Computed values

B3 calcium monotelluride | HSE06 | net magnetization 0.0 μB per atom